Computed values

formula; symmetry; system; theory; remark; work function Φ [eV]
RhPd5; Cmmm; (010) surface, 11.6 Å film; rMS-RPBEl; -; 4.83
Pd2B; Pnnm, orthorhombic; (010)-oriented surface, 10.2 Å film; optB88-vdW; -; 4.63
SrNiCuSi; P-6m2, hexagonal; (11-20)-oriented surface, 8.1 Å film; GAM; -; 3.26
Ba3Mg2; P4/mmm, tetragonal; (110)-oriented surface, 6.0 Å film; HSE06; -; 2.39
Nb8Sn; I4/mmm; (110) surface, 13.9 Å film; HSE12; -; 4.52
InAu2Sb; P-6m2; (11-20) surface, 6.5 Å film; LDA; -; 4.66
PtAu3; P-6m2; (11-20) surface, 5.6 Å film; HSE06; -; 5.04
CoPt4Ni; P4/mmm, tetragonal; (110)-oriented surface, 7.7 Å film; AM05; -; 5.21
Mg3La2Pd2; C2/m, monoclinic; (100)-oriented surface, 14.4 Å film; HSE06; -; 2.89
AuBi2Te; R-3m; (11-20) surface, 4.2 Å film; SOGGA; -; 3.77
SmOF; Pnma, orthorhombic; (100)-oriented surface, 6.1 Å film; PBEsol; -; 4.33
Ta3W4Cr; P4/mmm, tetragonal; (110)-oriented surface, 11.1 Å film; PBEsol; -; 4.79
ZrTe2; C2/m; (110) surface, 10.7 Å film; HSE06; doubtful; 4.46
BaAuGa2; -; (001) thin film, about 14 Å thick (on the ordered crystal's own axes); r²SCAN; -; 3.32
ReOF2; -; manganese replacing rhenium in a sheet, 1 in 8; PBEsol; doubtful; 7.08
ScPd2Sn; -; (10-10) thin film, about 12 Å thick (on the ordered crystal's own axes); HSE06; -; 3.77
YVGe; P4/nmm, tetragonal; (100)-oriented surface, 9.6 Å film; PBEsol; -; 3.57
AuAl; I4/mcm, tetragonal; (110)-oriented surface, 12.3 Å film; r²SCAN; -; 4.32
La6CN2; P-1, triclinic; (100)-oriented surface, 10.7 Å film; r²SCAN; -; 2.40
AgCuNiSn; Ama2; (010) surface, 8.9 Å film; r2SCAN+rVV10; -; 4.48
Zr6CO2; -; (10-10) thin film, about 15 Å thick (on the ordered crystal's own axes); r²SCAN; -; 3.08
MgSc2Pd4Sn; R-3m, rhombohedral; (11-20)-oriented surface, 9.1 Å film; PBEsol; -; 3.97
NbW4Mo2; Fmm2, orthorhombic; (010)-oriented surface, 8.9 Å film; HISS; -; 4.86
UPt3; P63/mmc; (0001) surface, 9.9 Å film; r²SCAN; doubtful; 4.51